Computed values

Calculations on La2Cu2O5 [#84] with MACE-MPA-0 (machine-learned potential) yield a heat of formation of -2.30 eV atom⁻¹.